DFT results

Formula & System & Theory & Remark & Stable charge with the Fermi level at the VBM of amorphous HfO2 [e] & Stable charge with the Fermi level at the CBM of amorphous HfO2 [e] \\
\hline
V_O–La complex (2 La in place of 2 Hf adjacent to the vacancy) near the HfO$_{2}$/SiO$_{2}$ interface (both amorphous) & z = 5.5 Å into amorphous HfO$_{2}$, with z = 0 at interface 1 & DFT-HSE06 & one site in one model; shallow levels aren't counted; includes a wider rearrangement of the stack & 0.00 & -2 \\